DFT results

According to TASK, H interstitial near the amorphous HfO2/amorphous In2O3 interface (3.2 Å from interface 1 in a-In2O3, bonded to 1 O for q = +1 and to 1 In for q = -1) (remark: one site in one model; one charge is only metastable; includes a wider rearrangement of the stack; the same calculation in HSE06 missed its lab check) has an ε(+1/0) − E_VBM, a-In2O3 of 6.03 eV.